Calculated properties

As4 Cd2 Si1 Sn1 (Aem2, no. 39) by PET-OMAD-S (machine-learned potential) => ΔH$_{f}$ -0.07 eV/atom
Cu1 Hf1 Pd2 (Pmmn, no. 59) by PET-MAD-S 1.6 (machine-learned potential) (remark: without LO-TO splitting) => highest phonon wavenumber at q = 0 (without LO–TO splitting) 198 cm^-1